| formula | symmetry | method | result |
|---|---|---|---|
| Ca₂YAu | #99 | r2SCAN | 450 nm reflectance 55 %; 550 nm reflectance 61 %; 633 nm reflectance 70 %; 650 nm reflectance 71 % |
| YMn₃Si₂ | #12 | r2SCAN | average QTAIM atomic volume of Y 15.7 Å^3; average QTAIM atomic volume of Mn 13.4 Å^3; average QTAIM atomic volume of Si 20.9 Å^3 |
| CaAu3AlSn | C2/c | r2SCAN | electric field gradient (EFG) Vzz at calcium nuclei 1.64 ×10²¹ V/m²; asymmetry parameter of the electric field gradient at Ca 0.20; Ca NQCC (absolute value) 1.62 MHz; highest ν_NQR(Ca) 0.346 MHz; electric field gradient (EFG) Vzz at aluminum nuclei -0.59 ×10²¹ V/m²; asymmetry parameter of the electric field gradient at Al 0.90 |
| pyrochlore silver antimonate | - | r2SCAN | silver 4d occupation number per atom 9.9; mean energy of the filled silver 4d states measured from the valence band edge -1.49 eV; antimony 5s occupation number per atom 0.6; mean energy of the filled antimony 5s states measured from the valence band edge -8.86 eV; antimony 5p occupation number per atom 1.1; mean energy of the filled antimony 5p states measured from the valence band edge -5.38 eV |
| ZnTe₅ | #65 | r2SCAN+rVV10 | DOS at EF with SOC 0.40 per eV per atom |
| Mg₁₄GaSb | #38 | r2SCAN | average QTAIM atomic volume of Mg 15.6 Å^3; average QTAIM atomic volume of Ga 37.4 Å^3; average QTAIM atomic volume of Sb 46.7 Å^3 |
| magnesium indium telluride | #111 | r2SCAN+rVV10 | In NQCC (absolute value) 32.6 MHz; highest ν_NQR(In) 5.42 MHz; electric field gradient (EFG) Vzz at tellurium nuclei -32.6 ×10²¹ V/m²; asymmetry parameter of the electric field gradient at Te 0.54 |
| CsN2H5S2O6 | P212121 | r2SCAN+SOC | valence-band spin splitting 0.00 meV; spin-splitting energy ΔE (CB) 0.00 meV |